First-principles data

Crystal & Case & Method & Remark & per-cell infrared absorption intensity for light polarized normal to the surface [km/mol] \\
\hline
α-cristobalite SiO2(101) slab bearing 4.9 single silanols (≡Si-OH) per square nanometer of surface & band of the umbrella of CH3 bonded to Si (3 modes per cell) at the reacting site before the step O-SiMe3* + WF6 → O-WF5* + SiMe3F (earlier: SiMe3(NMe2) binds at O-H and loses NMe2 as HNMe2), 1.6 nm² surface cell & r2SCAN+rVV10 & not checked against measurements & 19 \\